formula & system & theory & Bader charge of O (one atom 2.1 Å from the defect's centre) [e] & Bader charge of O (mean over 2 atoms 2.2 Å from the defect's centre) [e] & Bader charge of O (mean over 2 atoms 2.3 Å from the defect's centre) [e] & Bader charge of O (one atom 2.4 Å from the defect's centre) [e] & Bader charge of O (one atom 3.0 Å from the defect's centre) [e] & Bader charge of Hf (mean over 2 atoms 3.4 Å from the defect's centre) [e] \\
\hline
m-HfO2 & Cd substituting for Hf (Cd_Hf), q = 0 & r2SCAN & -1.25 & -1.29 & -1.32 & -1.33 & -0.70 & 2.65 \\